Simulation summary

According to LDA, perovskite SrTiO3:Mg,La (1 Mg_Ti + 2 La_Sr per 8 f.u.) (lowest arrangement found, stress-free, space group P1, pseudocubic axes a ≤ b ≤ c, single domain at 0 K and fixed strain) (remark: the same calculation in r2SCAN+rVV10 missed its lab check; functionals disagree on how polar it is; the cell is polar, so this may be a frozen ferroelectric's response; omits the quantum motion that keeps real SrTiO3 non-polar) has a lowest principal static dielectric constant of 122, a middle principal value of the diagonalised static permittivity tensor of 187 and a static dielectric constant ε_s (largest principal component) of 224.
According to PBE0-D3(BJ), the gas-phase reaction [BEtCl2]2 → 2 BEtCl2 (remark: not checked against measurements; the dimer is a loose pair) has a dissociation enthalpy ΔH at 298 K of 15.1 kJ/mol and an entropy change of the reaction at 298 K and 1 bar of 166 J/(mol K).
At the HSE06 level, wurtzite Al0.75Sc0.25N with Hf on 4.17% of the cation sites and C on 4.17% of the anion sites (stress-free, one quasi-random Al34Sc12Hf2C2N46 cell, single domain) (remark: not checked against measurements) shows a piezoelectric stress constant e33 of 2.55 C/m2, a piezoelectric stress constant e31 of -0.76 C/m2, a piezoelectric stress constant e15 of -0.22 C/m2 and a piezoelectric stress constant e31,f of a clamped thin film of -2.24 C/m2.
At the scalar-relativistic CCSD(T) level, an isolated pair of neutral Ar and Os atoms (lowest electronic state found, relative to the separate atoms) (remark: not checked against measurements; lacks spin-orbit coupling, which matters here) shows an interatomic potential energy U(r) at r = 1 Å of 141.2 eV, an interatomic potential energy U(r) at r = 1.1 Å of 89.48 eV, an interatomic potential energy U(r) at r = 1.2 Å of 58.06 eV, an interatomic potential energy U(r) at r = 1.3 Å of 38.22 eV, an interatomic potential energy U(r) at r = 1.4 Å of 25.39 eV and an interatomic potential energy U(r) at r = 1.5 Å of 17.03 eV.
According to transition-state theory on rev-vdW-DF2//r2SCAN+rVV10, the reaction Ru(tmm)(CO)3 → Ru(tmm)(CO)2* + CO (Ru(tmm)(CO)3 = tricarbonyl(trimethylenemethane)ruthenium) at a full inhibitor layer of butanethiol (bound by BuSH + OH* → C4H9S* + H2O; 3.8 per nm²), less one molecule per cell, on disordered RuO2 layer on Ru(0001), with 3.8 OH per nm² (a model of ruthenium's native oxide) (1.57 nm² cell, gas at 10 Pa) (remark: not checked against measurements; a spectator ligand has slipped on or left its metal; an unconfirmed saddle; its electronic state is in doubt; one patch of a glass that a learned potential made; the reference layer relaxed to a lower form; with estimated vibrations) has a lg(r_net / s⁻¹) per site, competing pathways excluded, T = 150 °C of -27.7, a lg(r_net / s⁻¹) per site, competing pathways excluded, T = 250 °C of -22.7 and a lg(r_net / s⁻¹) per site, competing pathways excluded, T = 350 °C of -19.2.
At the PBEsol level, C impurity at the Σ7 (21-30)[0001] symmetric tilt grain boundary in hexagonal close-packed Ru (one solute atom per 0.61 nm²) (remark: the same calculation in r2SCAN missed its lab check) shows a solute binding energy at the most stable site relative to an interstitial site in bulk Ru, negative if bound of -1.30 eV.
At the PBEsol level, ruthenium cluster (n = 6) on a bare WC(0001) substrate with an tungsten-terminated surface (lowest form found, unreacted with the surface) (remark: the same calculation in r2SCAN+rVV10 missed its lab check; a larger cell may hold a lower, longer shape) shows a fragmentation energy into adsorbed clusters of 4 and 2 atoms of 1.66 eV.
According to PBEsol on r2SCAN+rVV10 geometries, La/F co-substituted anatase TiO2 with 1 La on the Ti sublattice and 1 F on the O sublattice per 8 f.u. (lowest arrangement found, stress-free, space group Cm, the ideal anatase cell's axes a ≤ b) (remark: this method missed its lab check; functionals give different space groups) has an optical dielectric constant along the a axis of 5.70, an ε^∞_bb of 6.28 and an optical permittivity ε_∞ along c of 5.76.
At the ωB97M-V//ωB97X-D3(BJ) level, the gas-phase dissociative ionization e⁻ + Mg(OH)(OiPr) → Mg(OiPr) + OH⁺ + 2 e⁻ (remark: not checked against measurements) shows a thermochemical reaction threshold ΔE(0 K) of 17.64 eV.
At the optB88-vdW//r2SCAN+rVV10 level, an inhibitor layer of butanethiol (bound by BuSH + NH2* → C4H9S* + NH3) on amorphous Si3N4, surface groups: 4.3 NH2/nm² + 4.3 NH/nm² (1.16 nm² cell) (remark: r2SCAN+rVV10 missed its lab check on layers' densities and losses; one patch of a glass that a learned potential made; the slab has a lower form; this layer may not form) shows a differential reaction energy per molecule between coverages of 0 and 0.9 nm⁻² of -0.48 eV, a differential reaction energy per molecule between coverages of 0.9 and 1.7 nm⁻² of -0.48 eV, a differential reaction energy per molecule between coverages of 1.7 and 2.6 nm⁻² of -0.56 eV and a differential reaction energy per molecule between coverages of 2.6 and 3.4 nm⁻² of -0.07 eV.
At the transition-state theory on r2SCAN+rVV10 level, one Ar atom in a-SiOCN containing 11 at.% H (Si40O40N18C10H14 cell) (remark: not checked against measurements; the glass is a bond-switching model; uncertain by an order of magnitude or more; a real film may be far more permeable) shows a median log10 gas permeability over 5 cells (mol·m⁻¹·s⁻¹·Pa⁻¹, dilute limit, 200 °C) of -25.5 and a median log10 gas permeability over 5 cells (mol·m⁻¹·s⁻¹·Pa⁻¹, dilute limit, 400 °C) of -22.1.
At the one-shot HSE06 on r2SCAN+rVV10 orbitals and geometries level, an unsupported 4-cation-layer Hf0.5Zr0.5O2 (010) slab cleaved from the centrosymmetric orthorhombic Pbcn phase (indexed on a 4.9 × 5.7 × 5.2 Å cell, Hf and Zr in alternate planes, bare) (remark: not checked against measurements; the k-mesh can miss a band edge) shows a depth of the valence band maximum below the higher of the two surface vacuum levels of 8.04 eV, an ionization potential (IP) at the face with the lower vacuum level of 7.88 eV, an electron affinity E_ea of the termination with the higher vacuum energy of 2.52 eV, a χ (surface with lower E_vac) of 2.36 eV and a theoretical E_g (counting any surface states) of 5.52 eV.
At the LAK on r2SCAN geometries level, an O atom (bonded to 4 In at 2.11 to 2.36 Å) in a-In2O3 (defect-free, quenched sample 4) (remark: such values missed their lab check; a learned potential made the glass) shows a ¹⁷O C_Q of -1.72 MHz.
According to vdW-DF2, CF2 adsorbed on bare Co(0001) (coverage 1.19 per nm², intact) (remark: at best metastable, as a reacted form is lower in r2SCAN+rVV10) has a shortest bond from adsorbate C to surface Co of 1.98 Å.
At the PBE0-D3(BJ)/SMD//B3LYP-D4 level, the aqueous GeH2(OH)-TeGeH3 + HBr reaction (Ge–Te cleavage, GeTe cluster model) (3 further explicit waters, etchant at 1 mol/L, its parts already together, direct path with no adduct) (remark: this method missed its lab check; the change with temperature is unreliable; the vibrations don't confirm a saddle) shows a common logarithm of the transition-state theory (TST) rate per bond per second with 1 molar pre-associated etchant at 80 °C of 2.8.
According to r2SCAN, an O atom (bonded to 3 In; 2.86 Å from the defect) at an O vacancy holding one H (charge -1; as H on metal; the missing O was bonded to 3 In and 1 Ga; nearest metals Ga at 1.6 Å, In at 1.7 Å, In at 2.3 Å, In at 2.5 Å and Ga at 3.7 Å) in amorphous 3:2:1 indium-gallium-zinc oxide (remark: not checked against measurements; a learned potential made the glass; it may ionize in a larger cell; metals trap two of the electrons, and in HSE06 such forms are almost never as stable as charge +1; without the cell's charged background, about 0.2 eV higher per unit of positive charge; with the core hole its sign may differ) has an O 1s binding energy shift in the initial-state approximation, relative to the O mean in the pristine film of -0.23 eV and an initial-state oxygen 1s core-electron binding energy minus that of the same atom without the defect of 0.08 eV.